crystal, case, method, remark, transition level above valence band of GaAs (+2/+1) [eV], transition level above valence band of GaAs (+1/0) [eV]
Ga on As's site near the interface of Al2O3 on As-terminated GaAs(001), "1.5 Å into the GaAs from interface 2, the lower As-terminated (001) face of GaAs against Al2O3, at a site bonded to 1 Al + 1 As + 2 Ga", HISS, one site in one model; a metastable level in HSE06; includes a wider rearrangement of the stack; not converged with the cell's size; the same calculation in HSE06 missed its lab check, 0.56, 0.46